Calculated properties

nickel disilicide (NiSi2) (Fm-3m), Na in solid solution, chemical potentials bounded by the elemental phases or spontaneous vacancy formation, competing compounds not considered by RPBE on r²SCAN geometries (remark: not checked against measurements) => Ni-rich equilibrium activation enthalpy of interstitial diffusion, with its most stable site as the zero of energy 4.34 eV, Si-rich equilibrium activation enthalpy of interstitial diffusion, with its most stable site as the zero of energy 3.87 eV
dinickel silicide (Ni2Si) (Pnma), Fe in solid solution, chemical potentials bounded by the elemental phases or spontaneous vacancy formation, competing compounds not considered by optB86b-vdW on r²SCAN geometries (remark: not checked against measurements) => Ni-rich equilibrium activation enthalpy of interstitial diffusion, with its most stable site as the zero of energy 3.87 eV, Si-rich equilibrium activation enthalpy of interstitial diffusion, with its most stable site as the zero of energy 4.34 eV
molybdenum hemicarbide (Mo2C) (Pbcn), V in solid solution, chemical potentials bounded by the elemental phases or spontaneous vacancy formation, competing compounds not considered by r²SCAN (remark: not checked against measurements) => Mo-rich equilibrium activation enthalpy of interstitial diffusion, with its most stable site as the zero of energy 5.75 eV, C-rich equilibrium activation enthalpy of interstitial diffusion, with its most stable site as the zero of energy 6.01 eV
tantalum metal (Ta) (Im-3m), Fe in solid solution by RPBE on r²SCAN geometries (remark: the same calculation in r2SCAN missed its lab check) => equilibrium activation enthalpy of interstitial diffusion, with its most stable site as the zero of energy 2.70 eV
zirconium boride (ZrB2) (P6/mmm), Si in solid solution, chemical potentials bounded by the elemental phases or spontaneous vacancy formation, competing compounds not considered by optB86b-vdW on r²SCAN geometries (remark: not checked against measurements; may not be converged with the cell's size; this route is in doubt) => Zr-rich equilibrium activation enthalpy of interstitial diffusion, with its most stable site as the zero of energy 10.90 eV, B-rich equilibrium activation enthalpy of interstitial diffusion, with its most stable site as the zero of energy 9.32 eV
MoP (P-6m2), dissolved Mn, rich limits set by the pure elements or spontaneous vacancies, ignoring other compounds by RPBE on r²SCAN geometries (remark: not checked against measurements) => Mo-rich equilibrium activation enthalpy of interstitial diffusion, with its most stable site as the zero of energy 4.08 eV, P-rich equilibrium activation enthalpy of interstitial diffusion, with its most stable site as the zero of energy 5.33 eV
trimolybdenum silicide (Mo3Si) (Pm-3n), Li in solid solution, chemical potentials bounded by the elemental phases or spontaneous vacancy formation, competing compounds not considered by r²SCAN (remark: not checked against measurements) => Mo-rich equilibrium activation enthalpy of interstitial diffusion, with its most stable site as the zero of energy 4.89 eV, Si-rich equilibrium activation enthalpy of interstitial diffusion, with its most stable site as the zero of energy 4.91 eV
rhodium monosilicide (RhSi) (Pnma), Ta in solid solution, chemical potentials bounded by the elemental phases or spontaneous vacancy formation, competing compounds not considered by PBEsol on r²SCAN geometries (remark: not checked against measurements) => Rh-rich equilibrium activation enthalpy of interstitial diffusion, with its most stable site as the zero of energy 4.65 eV, Si-rich equilibrium activation enthalpy of interstitial diffusion, with its most stable site as the zero of energy 5.03 eV